{"compound": "a 6-layer stack of WSe2 in AbA BcB CaC BcB CaC BcB stacking", "system": "sites lettered from the bottom, anions in capitals", "method": "rev-vdW-DF2 with spin-orbit coupling", "remark": "not checked against measurements", "share of the CBM partial charge density in layer 5 from the bottom [%]": 12, "share of the CBM partial charge density in layer 6 from the bottom [%]": 5}